[HSE06 on r2SCAN+rVV10 geometries] Gd-doped wurtzite AlN with Gd on 8.33% of cation sites, (0001) film, equibiaxial strain -2%, one SQS realization (Al44Gd4N48), lowest unconstrained path found for polarization switching in 48 f.u. (remark: not checked against measurements): polarization reversal barrier = 68.1 meV per formula unit
[r2SCAN+rVV10] polar orthorhombic (Pca21) HfO2 with Al on 6.25% of the cation sites, compensating vacancies on 1.56% of the O sites and uncompensated vacancies on 1.56% of the O sites, stress-free, one quasi-random Hf30Al2O62 cell, uniform polarization reversal with the polar and spacer layers swapping roles (remark: not checked against measurements): polarization reversal barrier = 73.8 meV per formula unit, end-point energy difference of the switching path (final minus initial) at fixed dopant arrangement = 45.8 meV per formula unit, c-axis spontaneous polarization, half the polarization change on switching = 45.9 μC/cm2
[r2SCAN+rVV10] polar Pca2₁ HfO2 containing Be on 3.12% of cation sites together with compensating O-site vacancies on 1.56% of O sites, σ = 0, Hf31BeO63 SQS (one configuration), homogeneous P reversal through P4_2/nmc (remark: not checked against measurements; the tetragonal structure is distorted): polarization reversal barrier = 57.6 meV per formula unit, end-point energy difference of the switching path (final minus initial) at fixed dopant arrangement = 6.5 meV per formula unit, c-axis spontaneous polarization, half the polarization change on switching = 50.5 μC/cm2
[r2SCAN+rVV10] noncentrosymmetric orthorhombic Pca2₁ polymorph of Hf0.5Zr0.5O2, (111)-oriented film at 0% epitaxial strain, biaxial, one Hf16Zr16O64 special quasirandom structure, uniform switching in which polar layers become spacers and vice versa (remark: not checked against measurements; another path to the same state is lower): polarization reversal barrier = 90.6 meV per formula unit
[HSE06 on r2SCAN+rVV10 geometries] HfO2 (polar orthorhombic, Pca2_1) co-doped with Gd on 12.5% and Ge on 6.25% of cation sites, with charge-compensating vacancies on 3.12% of the O sublattice, 0 GPa, one Hf26Gd4Ge2O62 quasirandom supercell, lowest of the unconstrained ferroelectric switching paths found, 32 formula units (remark: not checked against measurements): polarization reversal barrier = 123.5 meV per formula unit
[DFT-LDA] Nd-doped wurtzite AlN with Nd on 8.33% of cation sites, 0 GPa, one Al44Nd4N48 quasirandom supercell, lowest of the unconstrained ferroelectric switching paths found, 48 formula units (remark: not checked against measurements): polarization reversal barrier = 69.5 meV per formula unit
[r2SCAN+rVV10] polar orthorhombic (Pca21) Hf0.5Zr0.5O2 with Ce on 6.25% of the cation sites, (111) film at +1% biaxial strain, one quasi-random Hf15Zr15Ce2O64 cell, uniform polarization reversal with oxygen crossing the cation planes, through Pbcm (remark: not checked against measurements): polarization reversal barrier = 155.0 meV per formula unit, end-point energy difference of the switching path (final minus initial) at fixed dopant arrangement = -3.1 meV per formula unit, c-axis spontaneous polarization, half the polarization change on switching = 70.1 μC/cm2, projection of the spontaneous electric polarisation onto the film normal = 40.4 μC/cm2
[DFT-LDA] polar orthorhombic (Pca21) ZrO2 with Sr on 3.12% of the cation sites and compensating vacancies on 1.56% of the O sites, stress-free, one quasi-random Zr31SrO63 cell, uniform polarization reversal through the tetragonal structure (remark: not checked against measurements): polarization reversal barrier = 33.3 meV per formula unit, end-point energy difference of the switching path (final minus initial) at fixed dopant arrangement = 23.3 meV per formula unit, c-axis spontaneous polarization, half the polarization change on switching = 50.3 μC/cm2
[r²SCAN] polar orthorhombic (Pca21) ZrO2 with Gd on 12.5% of the cation sites and Nb on 12.5% of the cation sites, stress-free, one quasi-random Zr24Gd4Nb4O64 cell, lowest unconstrained path found for polarization reversal in 32 formula units (remark: not checked against measurements; the saddle is unconfirmed): polarization reversal barrier = 4.1 meV per formula unit
[HSE06 on r2SCAN+rVV10 geometries] polar orthorhombic (Pca21) Hf0.5Zr0.5O2 with In on 12.5% of the cation sites and Nb on 12.5% of the cation sites, stress-free, one quasi-random Hf12Zr12In4Nb4O64 cell, lowest unconstrained path found for polarization reversal in 32 formula units (remark: not checked against measurements): polarization reversal barrier = 34.5 meV per formula unit
[r²SCAN] ZrO2:(Lu,Ta) in the polar Pca2₁ phase, on 12.5% and 12.5% of cation sites respectively, 0 GPa, one Zr24Lu4Ta4O64 quasirandom supercell, lowest of the unconstrained ferroelectric switching paths found, 32 formula units (remark: not checked against measurements): polarization reversal barrier = 26.1 meV per formula unit
[r2SCAN+rVV10] wurtzite GaN with In on 33.3% of the cation sites, (0001) film at -2% biaxial strain, one quasi-random Ga32In16N48 cell, lowest unconstrained path found for polarization reversal in 48 formula units (remark: not checked against measurements): polarization reversal barrier = 120.2 meV per formula unit
[HSE06 on r2SCAN+rVV10 geometries] Ge-substituted wurtzite GaN (cation-site fraction 18.8%) with compensating cation vacancies (cation-site fraction 6.25%), stress-free, single Ga36Ge9N48 special quasirandom structure, collective polarization reversal through the hexagonal-BN-like intermediate (remark: not checked against measurements): polarization reversal barrier = 399.9 meV per formula unit
[HSE06 on r2SCAN+rVV10 geometries] GaN (wurtzite), Ca content 8.33% and Hf content 8.33% of cation sites, 0 GPa, one Ga40Ca4Hf4N48 quasirandom supercell, lowest of the unconstrained ferroelectric switching paths found, 48 formula units (remark: not checked against measurements): polarization reversal barrier = 85.0 meV per formula unit
[DFT-LDA] polar orthorhombic (Pca21) ZrO2 with Al on 3.12% of the cation sites, Y on 3.12% of the cation sites and compensating vacancies on 1.56% of the O sites, stress-free, one quasi-random Zr30AlYO63 cell, uniform polarization reversal through the tetragonal structure (remark: not checked against measurements): polarization reversal barrier = 22.4 meV per formula unit, end-point energy difference of the switching path (final minus initial) at fixed dopant arrangement = 7.5 meV per formula unit, c-axis spontaneous polarization, half the polarization change on switching = 49.5 μC/cm2
[r2SCAN+rVV10] wurtzite AlN with Lu on 33.3% of the cation sites, stress-free, one quasi-random Al32Lu16N48 cell, lowest unconstrained path found for polarization reversal in 48 formula units (remark: not checked against measurements): polarization reversal barrier = 52.2 meV per formula unit
[GGA-PBEsol] AlN (wurtzite), Mg content 8.33% and Zr content 8.33% of cation sites, stress-free, single Al40Mg4Zr4N48 special quasirandom structure, collective polarization reversal through the hexagonal-BN-like intermediate (remark: not checked against measurements): polarization reversal barrier = 123.1 meV per formula unit, end-point energy difference of the switching path (final minus initial) at fixed dopant arrangement = 3.5 meV per formula unit, c-axis spontaneous polarization, half the polarization change on switching = 122.3 μC/cm2
[r²SCAN] polar Pca2₁ HfO2 containing Ca on 3.12% of cation sites together with compensating O-site vacancies on 1.56% of O sites, uniform cation-plane-crossing switching path through Pbcm (oxygen crosses), (001) film, ε_biax = +1%, one quasirandom Hf31CaO63 cell (remark: not checked against measurements): polarization reversal barrier = 182.4 meV per formula unit, end-point energy difference of the switching path (final minus initial) at fixed dopant arrangement = -0.1 meV per formula unit, c-axis spontaneous polarization, half the polarization change on switching = 68.9 μC/cm2
[r2SCAN+rVV10] ZrO2:(Ga,Ta) in the polar Pca2₁ phase, on 3.12% and 3.12% of cation sites respectively, σ = 0, Zr30GaTaO64 SQS (one configuration), homogeneous P reversal through P4_2/nmc (remark: not checked against measurements): polarization reversal barrier = 30.0 meV per formula unit, end-point energy difference of the switching path (final minus initial) at fixed dopant arrangement = 0.3 meV per formula unit, c-axis spontaneous polarization, half the polarization change on switching = 51.3 μC/cm2
[GGA-PBEsol] HfO2 (polar orthorhombic, Pca2_1) co-doped with Y on 6.25% and Si on 3.12% of cation sites, with charge-compensating vacancies on 1.56% of the O sublattice, σ = 0, Hf29Y2SiO63 SQS (one configuration), homogeneous P reversal through P4_2/nmc (remark: not checked against measurements): polarization reversal barrier = 55.3 meV per formula unit, end-point energy difference of the switching path (final minus initial) at fixed dopant arrangement = 34.3 meV per formula unit, c-axis spontaneous polarization, half the polarization change on switching = 46.2 μC/cm2
[DFT-LDA] wurtzite Al0.75Sc0.25N with Mg on 6.25% of the cation sites and compensating vacancies on 2.08% of the N sites, stress-free, one quasi-random Al33Sc12Mg3N47 cell, lowest unconstrained path found for polarization reversal in 48 formula units (remark: not checked against measurements): polarization reversal barrier = 59.2 meV per formula unit
[r2SCAN+rVV10] polar orthorhombic (Pca21) HfO2 with Si on 6.25% of the cation sites, (001) film at -2% biaxial strain, one quasi-random Hf30Si2O64 cell, uniform polarization reversal with oxygen crossing the cation planes, through Pbcm (remark: not checked against measurements): polarization reversal barrier = 155.2 meV per formula unit, end-point energy difference of the switching path (final minus initial) at fixed dopant arrangement = 0.4 meV per formula unit, c-axis spontaneous polarization, half the polarization change on switching = 76.8 μC/cm2
[GGA-PBEsol] noncentrosymmetric orthorhombic Pca2₁ polymorph of HfO2, (001) layer, -3% biaxial strain, lowest polarization-inversion path found with no constraint on the path, 32 formula units (remark: not checked against measurements; the path passes a structure below both polar states): polarization reversal barrier = 29.2 meV per formula unit
[DFT-LDA] Sc-doped wurtzite GaN with Sc on 25% of cation sites, (0001) film, equibiaxial strain +1%, one SQS realization (Ga36Sc12N48), lowest unconstrained path found for polarization switching in 48 f.u. (remark: not checked against measurements): polarization reversal barrier = 90.1 meV per formula unit